formula, system, method, remark, 0 K thermochemical threshold energy [eV]
fragmentation of the vapor-phase THF complex InBr3(C4H8O) on electron capture into a InBr3⁻ ion and a THF molecule, thf: tetrahydrofuran, B2GP-PLYP-D3(BJ)//ωB97X-D3(BJ), not checked against measurements, -1.25
the gas-phase ion-pair formation e⁻ + SbCl2(NMe2) → SbCl(NMe2)⁺ + Cl⁻ + e⁻, -, CCSD(T)//ωB97X-D3(BJ), not checked against measurements, 6.71
"electron-induced fragmentation of a free Bi(SiH3) molecule into a singly charged bismuth cation, neutral SiH3 and 2 outgoing electrons", -, B2GP-PLYP-D3(BJ)//ωB97X-D3(BJ), not checked against measurements; an atom's spin-orbit lowering may be too small, 9.24
gas-phase dissociative ionization e⁻ + MoO(acac)2 → Mo(acac)2⁺ + O + 2 e⁻, acac: acetylacetonato, B2GP-PLYP-D3(BJ)//ωB97X-D3(BJ), not checked against measurements, 12.13
gas-phase dissociative ionization e⁻ + FeCpEt(CO) → FeCpEt⁺ + CO + 2 e⁻, -, PBE0-D3(BJ)//ωB97X-D3(BJ), not checked against measurements; a ground state's spin is unsure; a structure keeps a stray imaginary mode, 7.91
the gas-phase dissociative electron attachment e⁻ + HN3 → N2H⁻ (as loosely held pieces) + N, parent molecule: hydrazoic acid, PBE0-D3(BJ)//ωB97X-D3(BJ), not checked against measurements, 3.84
the gas-phase dissociative ionization e⁻ + SiMe3(NMe2) → SiMe2(NMe2)⁺ + CH3 + 2 e⁻, -, B2GP-PLYP-D3(BJ)//ωB97X-D3(BJ), not checked against measurements, 9.13
electron-induced loss of a singly charged bromine cation from gas-phase SOBr2 leaving neutral SOBr and 2 free electrons, -, CCSD(T)//ωB97X-D3(BJ), not checked against measurements, 13.25